We ran r2SCAN on LaRhSe3 (Pnma) (temperature: 600, carriers: electrons, doping: 19) and found that its electron mobility μ_e at 600 K along the second-highest-mobility axis (AMSET) is 13 cm² V⁻¹ s⁻¹, its Fröhlich scattering fraction for electrons in the impurity-free crystal at 600 K is 98 %, its intrinsic electron–polar-phonon scattering rate at 600 K is 129.4 per ps, its electron mobility at n = 10¹⁹ cm⁻³ and 600 K (AMSET) is 15 cm² V⁻¹ s⁻¹, its AMSET n-type conductivity at 600 K for n = 10¹⁹ cm⁻³ is 31 S/cm and its AMSET power factor at 600 K and optimal electron doping along the most favourable axis is 37.4 μW/(cm K²).

We ran r2SCAN on LaBO3 (Pnma) (temperature: 600, carriers: electrons, doping: 19) and found that its electron mobility μ_e at 600 K along the second-highest-mobility axis (AMSET) is 0.0 cm² V⁻¹ s⁻¹, its Fröhlich scattering fraction for electrons in the impurity-free crystal at 600 K is 83 %, its intrinsic electron–polar-phonon scattering rate at 600 K is 1050.6 per ps, its electron mobility at n = 10¹⁹ cm⁻³ and 600 K (AMSET) is 0.0 cm² V⁻¹ s⁻¹, its AMSET n-type conductivity at 600 K for n = 10¹⁹ cm⁻³ is 0.00 S/cm and its AMSET power factor at 600 K and optimal electron doping along the most favourable axis is 0.5 μW/(cm K²).

When Bi2OSe2 (P4/nmm) (temperature: 600, carriers: electrons, doping: 19) is calculated with r2SCAN, the electron mobility μ_e at 600 K along the second-highest-mobility axis (AMSET) is 118 cm² V⁻¹ s⁻¹, the Fröhlich scattering fraction for electrons in the impurity-free crystal at 600 K is 90 %, the intrinsic electron–polar-phonon scattering rate at 600 K is 137.6 per ps, the electron mobility at n = 10¹⁹ cm⁻³ and 600 K (AMSET) is 74 cm² V⁻¹ s⁻¹, the AMSET n-type conductivity at 600 K for n = 10¹⁹ cm⁻³ is 130 S/cm and the AMSET power factor at 600 K and optimal electron doping along the most favourable axis is 24.5 μW/(cm K²).

We ran r2SCAN on Al2Te2Se (Cc) (temperature: 600, carriers: electrons, doping: 19) and found that its electron mobility μ_e at 600 K along the second-highest-mobility axis (AMSET) is 12 cm² V⁻¹ s⁻¹, its Fröhlich scattering fraction for electrons in the impurity-free crystal at 600 K is 88 %, its intrinsic electron–polar-phonon scattering rate at 600 K is 158.3 per ps, its electron mobility at n = 10¹⁹ cm⁻³ and 600 K (AMSET) is 12 cm² V⁻¹ s⁻¹, its AMSET n-type conductivity at 600 K for n = 10¹⁹ cm⁻³ is 20 S/cm and its AMSET power factor at 600 K and optimal electron doping along the most favourable axis is 39.8 μW/(cm K²).

We ran r2SCAN on AlSe (P63/mmc) (temperature: 600, carriers: electrons, doping: 19) and found that its electron mobility μ_e at 600 K along the second-highest-mobility axis (AMSET) is 41 cm² V⁻¹ s⁻¹, its Fröhlich scattering fraction for electrons in the impurity-free crystal at 600 K is 86 %, its intrinsic electron–polar-phonon scattering rate at 600 K is 78.3 per ps, its electron mobility at n = 10¹⁹ cm⁻³ and 600 K (AMSET) is 29 cm² V⁻¹ s⁻¹, its AMSET n-type conductivity at 600 K for n = 10¹⁹ cm⁻³ is 46 S/cm and its AMSET power factor at 600 K and optimal electron doping along the most favourable axis is 23.1 μW/(cm K²).

When half-Heusler YNiSb (temperature: 600, carriers: electrons, doping: 19) is calculated with r2SCAN, the electron mobility μ_e at 600 K along the second-highest-mobility axis (AMSET) is 75 cm² V⁻¹ s⁻¹, the Fröhlich scattering fraction for electrons in the impurity-free crystal at 600 K is 92 %, the intrinsic electron–polar-phonon scattering rate at 600 K is 32.2 per ps, the electron mobility at n = 10¹⁹ cm⁻³ and 600 K (AMSET) is 62 cm² V⁻¹ s⁻¹, the AMSET n-type conductivity at 600 K for n = 10¹⁹ cm⁻³ is 120 S/cm and the AMSET power factor at 600 K and optimal electron doping along the most favourable axis is 134.2 μW/(cm K²).

When ScSI (Pmmn) (temperature: 600, carriers: electrons, doping: 19) is calculated with r2SCAN, the electron mobility μ_e at 600 K along the second-highest-mobility axis (AMSET) is 1 cm² V⁻¹ s⁻¹, the Fröhlich scattering fraction for electrons in the impurity-free crystal at 600 K is 94 %, the intrinsic electron–polar-phonon scattering rate at 600 K is 469.4 per ps, the electron mobility at n = 10¹⁹ cm⁻³ and 600 K (AMSET) is 2 cm² V⁻¹ s⁻¹, the AMSET n-type conductivity at 600 K for n = 10¹⁹ cm⁻³ is 2 S/cm and the AMSET power factor at 600 K and optimal electron doping along the most favourable axis is 26.1 μW/(cm K²).

When Cu2BeSiS4 (I-42m) (temperature: 600, carriers: electrons, doping: 19) is calculated with r2SCAN, the electron mobility μ_e at 600 K along the second-highest-mobility axis (AMSET) is 52 cm² V⁻¹ s⁻¹, the Fröhlich scattering fraction for electrons in the impurity-free crystal at 600 K is 92 %, the intrinsic electron–polar-phonon scattering rate at 600 K is 61.2 per ps, the electron mobility at n = 10¹⁹ cm⁻³ and 600 K (AMSET) is 23 cm² V⁻¹ s⁻¹, the AMSET n-type conductivity at 600 K for n = 10¹⁹ cm⁻³ is 37 S/cm and the AMSET power factor at 600 K and optimal electron doping along the most favourable axis is 30.7 μW/(cm K²).

We ran r2SCAN on MgCdGe2P4 (I-4) (temperature: 600, carriers: electrons, doping: 19) and found that its electron mobility μ_e at 600 K along the second-highest-mobility axis (AMSET) is 85 cm² V⁻¹ s⁻¹, its Fröhlich scattering fraction for electrons in the impurity-free crystal at 600 K is 91 %, its intrinsic electron–polar-phonon scattering rate at 600 K is 37.0 per ps, its electron mobility at n = 10¹⁹ cm⁻³ and 600 K (AMSET) is 60 cm² V⁻¹ s⁻¹, its AMSET n-type conductivity at 600 K for n = 10¹⁹ cm⁻³ is 96 S/cm and its AMSET power factor at 600 K and optimal electron doping along the most favourable axis is 51.3 μW/(cm K²).